r2SCAN gives a gold dopant on a silicon site in alpha-silicon nitride (Wyckoff position 6c, coordinated by 4 N at an average distance of 1.74 Å) (remark: the spin is unsure) a m$_{loc}$(Au), q = -2, PAW-sphere projection of 0.36 μ_B.
r2SCAN predicts that a gold dopant on a silicon site in 4H-silicon carbide in P6$_{3}$mc, hexagonal (substitutional site 2b, coordination number 4 with C ligands, mean bond length at the site 1.89 Å) (remark: the spin is unsure) has a m$_{loc}$(Au), q = +2, PAW-sphere projection of 0.18 μ_B, a m$_{loc}$(Au), q = +1, PAW-sphere projection of 0.36 μ_B, a m$_{loc}$(Au), q = 0, PAW-sphere projection of 0.56 μ_B, a m$_{loc}$(Au), q = -1, PAW-sphere projection of 0.41 μ_B and a m$_{loc}$(Au), q = -2, PAW-sphere projection of 0.22 μ_B.
r2SCAN predicts that interstitial Au in α-Al2O3 in R-3c (remark: the spin is unsure; a lower state may be missing; the guest may have taken a host atom's site) has a m$_{loc}$(Au), q = +3, PAW-sphere projection of 0.92 μ_B and a m$_{loc}$(Au), q = +2, PAW-sphere projection of 0.53 μ_B.